Computed values

r2SCAN gives 4H-SiC:N (P63mc, 1.56% of Si sites, [N] = 7.6×10²⁰ cm⁻³) (periodic array of neutral dopants, site beside 4 C (quasi-cubic), at the undoped r2SCAN lattice, site symmetry m) (remark: not checked against measurements; another form is close in energy, and other methods may prefer it) a mean nearest-neighbor distance of N of 1.801 Å, a shortest nearest-neighbor distance of N of 1.595 Å, a longest nearest-neighbor distance of N of 2.414 Å, a displacement of N from the lattice site of 0.31 Å, a magnetic moment per dopant of 1 μB and a mean nearest-neighbor distance of the replaced atom in the undoped host of 1.885 Å.

r2SCAN predicts that GaAs:N (F-43m, [N] = 1.4×10²¹ cm⁻³, 6.25% of the As sublattice) (periodic doping, neutral charge state, lattice vectors held at pristine r2SCAN values, -43m symmetry at the dopant) (remark: not checked against measurements) has a mean nearest-neighbor distance of N of 2.084 Å, a displacement of N from the lattice site of 0.00 Å and a mean nearest-neighbor distance of the replaced atom in the undoped host of 2.454 Å.

r2SCAN predicts that 4H-SiC (P63mc) with N on 2.78% of the Si sites (1.3×10²¹ cm⁻³) (periodic array of neutral dopants, site beside 4 C (quasi-cubic), at the undoped r2SCAN lattice, site symmetry m) (remark: not checked against measurements; another form is close in energy, and other methods may prefer it) has a mean nearest-neighbor distance of N of 1.802 Å, a shortest nearest-neighbor distance of N of 1.593 Å, a longest nearest-neighbor distance of N of 2.412 Å, a displacement of N from the lattice site of 0.30 Å, a magnetic moment per dopant of 1 μB and a mean nearest-neighbor distance of the replaced atom in the undoped host of 1.885 Å.

r2SCAN gives 4H-SiC (P63mc) with N on 6.25% of the C sites (3.0×10²¹ cm⁻³) (periodic array of neutral dopants, site beside 4 Si (quasi-cubic), at the undoped r2SCAN lattice, site symmetry 3m) (remark: not checked against measurements; another form is close in energy, and other methods may prefer it) a mean nearest-neighbor distance of N of 1.921 Å, a shortest nearest-neighbor distance of N of 1.899 Å, a longest nearest-neighbor distance of N of 1.928 Å, a displacement of N from the lattice site of 0.00 Å, a mean nearest-neighbor distance of the replaced atom in the undoped host of 1.887 Å and a mean linear lattice strain if the cell were freed of -0.176 %.

r2SCAN predicts that heavily doped SiGe (F-43m) with 3.12% substitution of Ge by N ([N] = 7.3×10²⁰ cm⁻³) (ordered alloy, neutral dopants in a periodic supercell, undoped r2SCAN lattice parameters, 3m site symmetry) (remark: not checked against measurements) has a mean nearest-neighbor distance of N of 2.183 Å, a shortest nearest-neighbor distance of N of 1.850 Å, a longest nearest-neighbor distance of N of 3.180 Å, a displacement of N from the lattice site of 0.62 Å, a magnetic moment per dopant of 1 μB and a mean nearest-neighbor distance of the replaced atom in the undoped host of 2.402 Å.

r2SCAN gives heavily nitrogen-doped 3C-SiC (F-43m) with 0.926% silicon-site substitution (4.5×10²⁰ cm⁻³) (periodic doping, neutral charge state, lattice vectors held at pristine r2SCAN values, 3m symmetry at the dopant) (remark: not checked against measurements) a mean nearest-neighbor distance of N of 1.804 Å, a shortest nearest-neighbor distance of N of 1.595 Å, a longest nearest-neighbor distance of N of 2.433 Å, a displacement of N from the lattice site of 0.34 Å, a magnetic moment per dopant of 1 μB and a mean nearest-neighbor distance of the replaced atom in the undoped host of 1.887 Å.

r2SCAN gives the 3C polytype of SiC (F-43m) with nitrogen substituting for 3.12% of the silicon at a dopant density of 1.5×10²¹ cm⁻³ (periodic doping, neutral charge state, lattice vectors held at pristine r2SCAN values, 3m symmetry at the dopant) (remark: not checked against measurements) a mean nearest-neighbor distance of N of 1.807 Å, a shortest nearest-neighbor distance of N of 1.601 Å, a longest nearest-neighbor distance of N of 2.425 Å, a displacement of N from the lattice site of 0.33 Å, a magnetic moment per dopant of 1 μB and a mean nearest-neighbor distance of the replaced atom in the undoped host of 1.887 Å.